DFT results

harmonic transition-state theory on optB88-vdW//rev-vdW-DF2 gives the reaction IrCp(CO)2* + O* → Ir(CO)2* + cyclo[CH(O)CHCHCHCH]* on Ir(211) (remark: the same calculation in rev-vdW-DF2 missed its lab check on barriers; a pose with a barely broken bond is lower; a much lower path may exist; only an estimate, as no saddle converged) a log10 of the forward rate constant in s⁻¹ at 200 °C, per site at unit coverages of -13.1, a log10 of the forward rate constant in s⁻¹ at 300 °C, per site at unit coverages of -8.5 and a log10 of the forward rate constant in s⁻¹ at 400 °C, per site at unit coverages of -5.3.